Pd2CrV5 (space group P-4m2) was studied in PBEsol, where its bulk modulus equals 202 GPa.
Within PBEsol, a neutral As vacancy in Be2SrPAs (space group I4mm) (simulation box of 25 atoms) is found to have a theoretical widest gap near the Fermi level of 0.530 eV and a theoretical gap between filled and empty levels of 0.000 eV.
CoHfAs (space group Pnma) was studied in LDA, where its density of states within about 0.4 eV of the Fermi level equals 0.454 states/eV per atom.
Within PBEsol, AlNiRuMg (space group F-43m) is found to have a lowest optical phonon at the zone centre (negative if imaginary) of 196.3 cm⁻¹.